Simulation summary

Ga1 Mn2 Re1 (space group #225) | r²SCAN+rVV10 (remark: doubtful: the cells may be in different spin or electronic states, so their differences needn't come from the stated change) | density of electronic states g(E) within roughly 0.2 eV on either side of the Fermi level: 0.515 states/eV per atom | mean Fermi velocity ⟨v_F⟩: 2.734 10⁵ m/s
Ag1 Cu3 Ni1 (space group #160) | DFT-LDA (remark: doubtful: it includes the strain energy of another functional's geometry) | heat of formation: 0.13 eV/atom
K3Ag3Bi2 (space group R-3m) | vdW-DF3-opt2 | heat of formation: -0.28 eV/atom
CdSnO3 (space group R3c) | r2SCAN meta-GGA | density ρ: 7.481 g/cm3 | average nearest-neighbour interatomic distance: 2.081 Å | lattice constant a: 5.531 Å | unit cell dimension c: 14.03 Å | shortest interatomic distance involving Sn: 2.049 Å; vs observed: CdSnO3 (perovskite type, Pnma): density 7.615 g/cm³ (X-ray cell volume)